Computed values

HISS predicts that a two-dimensional structure of BSe (boron monoselenide) [Fmm2] (1-layer) has a calculated band gap of 3.88 eV. HSEsol predicts that a (001)-oriented surface of NbNiGe [I4/mmm] (thickness t = 12.9 Å) has a calculated band gap of 0.00 eV. hybrid DFT (HSE06) predicts that a (001) film of NiAu2 (about 13 Å thick, with Ag for the outermost Au) has a calculated band gap of 0.00 eV. Measurements on bulk ZrGe (Pnma) find a band gap of 0 eV (metallic, no gap). HSEsol gives the (001) surface of ZrGe [Pnma] (8.1 Å film) a calculated band gap of 0.00 eV. hybrid DFT (HSE06) gives FePb2C6N6 [P-3] a calculated band gap of 4.75 eV. sX-LDA predicts that Ag2Cu2Cd2SnGeSe8 [C2] has a calculated band gap of 0.65 eV. TPSS gives Ta4Mo3Ir [Pmmm] a calculated band gap of 0.00 eV. hybrid DFT (HSE06) gives a (100)-oriented surface of WPd2 [Immm] (thickness t = 4.1 Å) a calculated band gap of 0.00 eV. hybrid DFT (HSE06) predicts that Sc3Cu3Se4S2 [Cm] has a calculated band gap of 1.75 eV. DFT-LDA predicts that SnBiSbTe4 [P2/m] has a calculated band gap of 0.35 eV. evGW@r2SCAN gives InGaAl4P6 [P1] a calculated band gap of 2.51 eV. hybrid DFT (HSE06) predicts that a (110)-oriented surface of Nb5Pt4Cu [P4/mmm] (thickness t = 3.9 Å) has a calculated band gap of 0.00 eV.